First-principles data

Crystal	Case	Theory	min. d(Ti–Ti), intracluster [angstrom]	Shortest distance to a surface Se atom [angstrom]	Q_Bader of the cluster [e]	net Hirshfeld spin moment of the cluster [μ_B]	Adhesion energy of the cluster to the support, without cluster relaxation energy (positive = attractive) [eV]
Ti_3 on single-layer MoSe₂	lowest in energy among the flat-lying isomers	r²SCAN+rVV10	2.65	2.38	2.47	0.0	5.62